DFT results

r²SCAN+rVV10//rev-vdW-DF2 gives the reaction NiCp(NO)* → Ni(NO)* + (Cp)* on Ni/Si-terminated NiSi(111) precovered with 7.8 Ni per nm² (1.16 nm² cell) (remark: the same calculation in rev-vdW-DF2 missed its lab check on clean surfaces' barriers; it binds differently on the clean surface) a TS energy shift, covered minus clean surface, gas-referenced of -1.22 eV.
r²SCAN+rVV10//rev-vdW-DF2 gives the reaction Ru(Me-amd)2(CO)2* → Ru(Me-amd)(CO)2* + Me-amd* on Ru(0001) precovered with 5.0 CH3 per nm² (1.59 nm² cell, Me-amd: N,N'-dimethylacetamidinate) (remark: the same calculation in rev-vdW-DF2 missed its lab check on clean surfaces' barriers; the clean surface was searched harder than the layer; DFT didn't follow the whole path; it binds differently on the clean surface) a TS energy shift, covered minus clean surface, gas-referenced of 3.06 eV.
RPBE//rev-vdW-DF2 gives the reaction CH3CH2OH* → CH2CH2OH* + H* on Rh(111) precovered with 1.3 hfac per nm² (1.57 nm² cell, hfac: hexafluoroacetylacetonate) (remark: the clean surface's cell may differ in width) a TS energy shift, covered minus clean surface, gas-referenced of -0.25 eV.
RPBE//rev-vdW-DF2 gives the reaction Ir(hfac)(CO)2* → Ir(CO)2* + hfac* on Ir(111) precovered with 5.0 O per nm² (1.61 nm² cell, hfac: hexafluoroacetylacetonate) (remark: the barrier may be far too high, as the path may not begin at the reactant's lowest pose; DFT didn't follow the whole path; the clean surface's value is doubtful) a TS energy shift, covered minus clean surface, gas-referenced of 1.21 eV.